Q: What does harmonic transition-state theory on rev-vdW-DF2 give for H loss from adsorbed CH₃C to give CH₂C* and H* on β-Mo₂N(001) with Mo/N termination (remark: this method missed its lab check on barriers)?
A: The log10 of the forward rate constant in s⁻¹ (200 °C) is 10.1, the log10 of the forward rate constant in s⁻¹ (300 °C) is 10.6, the log10 of the forward rate constant in s⁻¹ (400 °C) is 11.0 and the log10 of the backward rate constant in s⁻¹ (300 °C, per site at unit coverages) is 7.6.

Task: estimate the harmonic transition-state theory on optB88-vdW//rev-vdW-DF2 result for the reaction Ru(CH2CHCHCH2)(PhEt)* + O* → Ru(CH2CHCCH2)(PhEt)* + OH* on Ru(10-15) (PhEt: ethylbenzene) (remark: the same calculation in rev-vdW-DF2 missed its lab check on barriers).
Answer: log10 of the forward rate constant in s⁻¹ (200 °C, per site at unit coverages) -10.1, log10 of the forward rate constant in s⁻¹ (300 °C, per site at unit coverages) -6.1, log10 of the forward rate constant in s⁻¹ (400 °C, per site at unit coverages) -3.4 and log10 of the backward rate constant in s⁻¹ (300 °C, per site at unit coverages) -13.1

Task: estimate the harmonic transition-state theory on RPBE//rev-vdW-DF2 result for BHOC(CH₃)(CHC(CH₃)(O))(ads) → BOC(CH₃)(CHC(CH₃)(O))(ads) + H(ads) on Ir(211).
Answer: log10 of the forward rate constant in s⁻¹ (200 °C) 10.4, log10 of the forward rate constant in s⁻¹ (300 °C) 10.9, log10 of the forward rate constant in s⁻¹ (400 °C) 11.3 and log10 of the backward rate constant in s⁻¹ (300 °C, per site at unit coverages) 1.5

Q: What does harmonic transition-state theory on rev-vdW-DF2 give for the dissociation of adsorbed Al(CH₃)₂Cl into adsorbed Al(CH₃)₂ and Cl on Mo(110) (remark: this method missed its lab check on barriers; it probably has a faster way to split)?
A: The log10 of the forward rate constant in s⁻¹ (200 °C) is 12.6, the log10 of the forward rate constant in s⁻¹ (300 °C) is 12.7, the log10 of the forward rate constant in s⁻¹ (400 °C) is 12.7, the log10 of the backward rate constant in s⁻¹ (300 °C, per site at unit coverages) is 8.2 and the log10 of the reaction probability per collision from the gas (300 °C) is 0.0.

Task: estimate the harmonic transition-state theory on r²SCAN+rVV10//rev-vdW-DF2 result for the reaction Rh(CH3C(O)CHC(CH2)O)(C2H4)2* → Rh(C2H4)2* + CH3C(O)CHC(CH2)O* on Rh(111) (remark: the same calculation in rev-vdW-DF2 missed its lab check on barriers; the slab's lower magnetic state isn't used).
Answer: log10 of the forward rate constant in s⁻¹ (200 °C) 9.6, log10 of the forward rate constant in s⁻¹ (300 °C) 10.3, log10 of the forward rate constant in s⁻¹ (400 °C) 10.8 and log10 of the backward rate constant in s⁻¹ (300 °C, per site at unit coverages) 9.1

Task: estimate the harmonic transition-state theory on optB88-vdW//rev-vdW-DF2 result for the reaction SiF3* → SiF2* + F* on Si-terminated hexagonal MoSi2(10-11) (remark: the same calculation in rev-vdW-DF2 missed its lab check on barriers).
Answer: log10 of the forward rate constant in s⁻¹ (200 °C) 11.5, log10 of the forward rate constant in s⁻¹ (300 °C) 11.6, log10 of the forward rate constant in s⁻¹ (400 °C) 11.7 and log10 of the backward rate constant in s⁻¹ (300 °C, per site at unit coverages) 11.1

Task: estimate the harmonic transition-state theory on r²SCAN+rVV10//rev-vdW-DF2 result for the reaction H2* → 2 H* on Si-terminated CoSi2(111) precovered with 2.0 Co(Cp) per nm² (lateral cell area: 1.49 nm²) (remark: the same calculation in rev-vdW-DF2 missed its lab check on clean surfaces' barriers).
Answer: log10 of the forward rate constant in s⁻¹ (200 °C) 2.3, log10 of the forward rate constant in s⁻¹ (300 °C) 3.8, log10 of the forward rate constant in s⁻¹ (400 °C) 4.9, log10 of the backward rate constant in s⁻¹ (300 °C, per site at unit coverages) -0.8 and log10 of the reaction probability per collision from the gas (300 °C, if the layer doesn't block it) -9.0

Task: estimate the harmonic transition-state theory on rev-vdW-DF2 result for bond scission in SiH₃SiH₂SiH₂* giving SiH₃SiH₂* and SiH₂* on C49-TiSi₂(021) terminated by Si atoms (lattice constants a < c < b) (remark: this method missed its lab check on barriers).
Answer: log10 of the forward rate constant in s⁻¹ (200 °C) 6.8, log10 of the forward rate constant in s⁻¹ (300 °C) 7.8, log10 of the forward rate constant in s⁻¹ (400 °C) 8.6 and log10 of the backward rate constant in s⁻¹ (300 °C, per site at unit coverages) 4.5